{"formula": "Co3OsGa", "sg": "Cm", "xc": "DFT-PBEsol", "remark": "doubtful", "mixing energy relative to Os4Ga and Co4Ga in the I4/m structure [meV per atom]": 7.954}